Computed values

O-decorated As vacancy near the Al$_2$O$_3$ interface on the As-terminated In$_{0.5}$Ga$_{0.5}$As(001) surface, 1.1 Å into the In0.5Ga0.5As from interface 1, the upper As-terminated (001) face of In0.5Ga0.5As against Al2O3 / DFT-r2SCAN (remark: one site in one model; shallow levels aren't counted) / charge state stable throughout the band gap of In$_{0.5}$Ga$_{0.5}$As: 1 e